Calculated properties

PBE+U gives GdY₂MoB₇ in Cmcm a formation enthalpy of -0.57 eV atom⁻¹.
SCAN gives SnWO₅ in Pmn2₁ (remark: doubtful: it includes the strain energy of another functional's geometry) a formation enthalpy of -1.94 eV atom⁻¹.
As measured, WN (δ, WC-type, P-6m2) has a formation enthalpy of -24.5 kJ/mol, or -0.127 eV/atom (298 K). PBEsol gives WN in C2/m a formation enthalpy of -0.27 eV atom⁻¹.
MACE-MPA-0 (machine-learned potential) gives In3ScO6 in R3 a formation enthalpy of -2.19 eV atom⁻¹.